Calculated properties

| crystal | case | method | lattice parameter along the a axis [Å] | mean nearest-neighbour distance [Å] | separation of the outermost nuclei along the surface normal [Å] | center-to-center interlayer distance [Å] |
|---|---|---|---|---|---|---|
| ZrS<sub>2</sub> | 2D sheet, bilayer, 180° twist, S on top of S | PBE+D3(BJ) | 3.642 | 2.559 | 9.197 | 6.276 |